Formula  Case  Functional  Remark  Result
the aqueous cleavage of the Ge-F bond of Ge(OH)3-F by H3PO4  3 further explicit waters, etchant at 1 mol/L, associative path  ωB97M-V/SMD//B3LYP-D4  this method missed its lab check  Gibbs energy of the reactant complex relative to the separated reactants (25 °C) 16.9 kJ/mol; Gibbs energy of the first transition state relative to the separated reactants (Ge-O forms and 2 H transfers, 25 °C) 31.2 kJ/mol; Gibbs energy of the intermediate relative to the separated reactants (adduct, 25 °C) 2.8 kJ/mol; Gibbs energy of the second transition state relative to the separated reactants (Ge-F breaks and H transfer, 25 °C) 40.7 kJ/mol; Gibbs energy of the product complex relative to the separated reactants (25 °C) 31.6 kJ/mol
SiGe cluster model GeH(SiH3)(OH)-H undergoing Ge-H oxidation by H2O2 in water  3 additional explicit water molecules, 1 M etchant, single-step oxidation  r²SCAN-D4/SMD//B3LYP-D4  this method missed its lab check  Gibbs energy of the reactant complex relative to the separated reactants (25 °C) 16.6 kJ/mol; Gibbs energy of the transition state relative to the separated reactants (Ge-O forms, H-O forms, Ge-H breaks, O-O breaks and 4 H transfers, 25 °C) 82.9 kJ/mol; Gibbs energy of the product complex relative to the separated reactants (25 °C) -365.6 kJ/mol
the aqueous cleavage of the Si-N bond of Si(OH)3-NH2 (a cluster model of silicon nitride) by OH⁻  1 further explicit water, etchant at 1 mol/L, associative path  ωB97M-V/C-PCM//B3LYP-D4  this method missed its lab check; with so few waters the separated reactants lie too high, so the etchant seems too reactive  Gibbs energy of the reactant complex relative to the separated reactants (25 °C) -26.9 kJ/mol; Gibbs energy of the first transition state relative to the separated reactants (Si-O forms and H transfer, 25 °C) 12.3 kJ/mol; Gibbs energy of the first intermediate relative to the separated reactants (adduct, 25 °C) -12.3 kJ/mol; Gibbs energy of the second transition state relative to the separated reactants (H transfer, 25 °C) 0.8 kJ/mol; Gibbs energy of the second intermediate relative to the separated reactants (adduct, 25 °C) -9.2 kJ/mol; Gibbs energy of the third intermediate relative to the separated reactants (adduct, 25 °C) -11.8 kJ/mol
combined attack of HF(aq) and H3O⁺(aq) that cleaves the Si–N bond in silicon nitride modeled as the cluster Si(NHSiH3)(OH)2-NHSiH3  3 additional explicit water molecules, 1 M preassociated etchant, associative pathway  ωB97M-V/C-PCM//B3LYP-D4  this method missed its lab check  Gibbs energy of the reactant complex relative to the separated reactants (25 °C) -0.2 kJ/mol; Gibbs energy of the first transition state relative to the separated reactants (Si-F forms, 25 °C) 21.4 kJ/mol; Gibbs energy of the first intermediate relative to the separated reactants (adduct, 25 °C) -16.8 kJ/mol; Gibbs energy of the second transition state relative to the separated reactants (H transfer, 25 °C) -5.5 kJ/mol; Gibbs energy of the second intermediate relative to the separated reactants (adduct, 25 °C) -57.9 kJ/mol; Gibbs energy of the product complex relative to the separated reactants (25 °C) -80.2 kJ/mol